r2SCAN run on a-In–Ga–Zn–O with cation ratio In:Ga:Zn = 3:1:2, In atom (bonded to 5 O and 1 H; to 6 O without the defect; 2.06 Å from the defect) at an O vacancy holding one H (charge -1; as H on metal; the missing O was bonded to 1 In and 2 Zn; nearest metals Zn at 1.8 Å, Zn at 2.0 Å, In at 2.1 Å, In at 3.3 Å and Ga at 3.4 Å) (remark: such values missed their lab check, which had only other elements; a learned potential made the glass; it may ionize in a larger cell; metals trap two of the electrons, and in HSE06 such forms are almost never as stable as charge +1) finished: quadrupole coupling C_Q of ¹¹⁵In = -198 MHz, field-gradient asymmetry η = 0.19